Calculated properties

r²SCAN predicts that Zn7CuO8 [P4/mmm] has a mean atomic volume of 9.7 Å^3/atom.

MS-PBEl predicts that In1 La1 Ni2 [Amm2] has a density of states N(E) averaged over approximately E_F ± 0.2 eV of 0.463 states/eV per atom and a mean carrier speed at the Fermi energy of 3.587 10⁵ m/s.

PBEsol predicts that Mn1 Pt7 [I4/mmm] has a mean atomic volume of 14.8 Å^3/atom.

r²SCAN predicts that CaScCuS3 [Cmcm] has a cell parameter a of 3.747 angstrom, a b lattice parameter of 12.49 angstrom, a lattice constant c of 9.750 angstrom, a density ρ of 3.564 g/cm³ and an average nearest-neighbor distance of 2.431 angstrom.

HSE06+D3 predicts that C1 Se2 [R-3c] (at 1 GPa) has a mean atomic volume of 28.5 Å^3/atom.

LDA predicts that Ga1 Ti1 Zn1 Zr1 [I-4m2] (-3.6% biaxial strain in the (001) plane, other dimensions held) has a density of states N(E) averaged over approximately E_F ± 0.2 eV of 0.680 states/eV per atom, a mean carrier speed at the Fermi energy of 3.934 10⁵ m/s, an energy relative to the unstrained structure of 39.68 meV per atom and an average of the two in-plane principal stresses (tension taken as positive) of -12.15 GPa.

PET-MAD-S 1.6 (machine-learned potential) gives Sn3 Te4 Zn1 [R-3m] (remark: without LO-TO splitting) a highest phonon wavenumber at q = 0 (without LO–TO splitting) of 131 cm-1.

r2SCAN+D3(BJ) predicts that TiSe2 [P63mc] (+0.8% biaxial strain in the (0001) plane) has a (0001) out-of-plane strain of -0.457 %.

LDA predicts that TiAu4 [Pnma] has a calculated VBM–CBM gap of 0.00 eV.

r²SCAN gives ordered Y₃Sc₀.₅Ga₀.₅N₄ [P2/m] (+3% biaxial strain in the (001) plane) a maximum first-shell bond length around scandium of 2.406 angstrom and a (001) out-of-plane strain of -1.482 %.

WC gives Al4 Co2 Cu1 [R-3m] (remark: doubtful: it includes the strain energy of another functional's geometry) a formation energy per atom of -0.41 eV/atom.

PBEsol gives Na2H4ScO4Cl [P4/nmm] (on the lattice of Na2H4AlO4Cl) (remark: without LO-TO splitting) a highest phonon wavenumber at q = 0 (without LO–TO splitting) of 3524 cm-1.

Experiment gives unstrained PbZrO3 (Pbam) a refractive index of 2.16 (at 589 nm, least principal value). revTPSS gives PbZrO3 [R-3c] (+4.5% shear strain between [1-100] and [0001]) a strong-absorption edge at α = 10 × 10⁴ cm⁻¹ of 3.433 eV, an optical reflectivity at a wavelength of 589 nm of 21.96 %, a refractive index at a wavelength of 589 nm of 2.764, an extinction coefficient κ (λ = 589 nm) of 0.000, a refractive index at a wavelength of 193 nm of 2.418 and an extinction coefficient κ (λ = 193 nm) of 2.131.

sX-LDA gives F6 In1 Sb1 [R-3] (-2.25% biaxial strain in the (0001) plane, other dimensions held) a calculated VBM–CBM gap of 4.31 eV.

r²SCAN gives Fe9 Ge1 [C2/m] (+2.4% uniaxial strain along [001], other dimensions held) a magnetic moment of 2.26 μB/atom.

HSE06+D3 gives C6H18BGaO [P21/c] (at 1 GPa) a m_e* of 0.89 m0.

mBEEF predicts that As2 La1 Mg2 [P-3m1] has a density of states N(E) averaged over approximately E_F ± 0.2 eV of 0.383 states/eV per atom.

r2SCAN+SOC predicts that TiPt3Au2 [Cmmm] has a formation energy per atom of -0.49 eV/atom.

PET-MAD-S 1.6+D3(BJ) (machine-learned potential) gives Fr2 H6 Ti1 [P-3m1] (remark: without LO-TO splitting) a highest phonon wavenumber at q = 0 (without LO–TO splitting) of 1567 cm-1.

r²SCAN gives Cu1 In1 Se3 Sn1 Te1 [P1] (-2.4% uniaxial strain along [010]) an energy relative to the unstrained structure of 1.436 meV per atom and a uniaxial stress (tension positive) of -0.624 GPa.

HSE12s predicts that Ge9 Si2 Sn1 [P-4m2] has a calculated direct gap E_g,dir of 0.631 eV.

LDA gives V3NbMn2 [P4/mmm] a density of states N(E) averaged over approximately E_F ± 0.2 eV of 0.699 states/eV per atom.

TASK predicts that Mg2Y2MnS6 [C2/m] (on the lattice of Mg2Sc2MnS6) has a largest on-site spin moment of 4.517 Bohr magnetons.

PET-OMat-S (machine-learned potential) predicts that Ga6 S1 Se1 Te1 [Cm] has a formation energy per atom of -0.21 eV/atom.